Calculated properties

Compound & Space group & Case & Theory & Remark & Result \\
\hline
monoclinic MoSeTe & Pm, No. 6 & isolated sheet, 2 layers & rSCAN & doubtful & ionization energy 5.1 eV \\
orthorhombic Mg2Cd2SnSiO8 & Imm2, No. 44 & - & SevenNet-0 (machine-learned potential) & - & formation energy -2.0 eV per atom \\
trigonal In2Ga3AlP6 & P3m1, No. 156 & - & r2SCAN+D3(BJ) & - & calculated widest gap near the Fermi level 1.085 eV; calculated gap between filled and empty levels 1.085 eV \\
SnSi2 & I4/mmm & (110) surface, 9.4 Å film & PW91+SOC & doubtful: the k-mesh, or the interpolation on it, may be too coarse & density of states within about 0.2 eV of the Fermi level 0.460 states/eV per atom \\